Computed values

Calculations on one impact of a neutral 35 eV Ar atom on fluorine-terminated silicon (100) in the 2×1 reconstruction (one F at each end of every dimer) (0° incidence, targeted 0.1 Å from the highest atom, which is F, passing 0.11 Å from F 1.5 Å over the top and 0.60 Å from Si level with the top, 0 K slab) with r2SCAN molecular dynamics (remark: not checked against measurements; a longer run might end differently; one trajectory, not a mean) yield a number of the slab's bonds left broken between the atoms that remain, after relaxing of 2 and a N_new, new bonds in the slab between remaining atoms after relaxing of 2.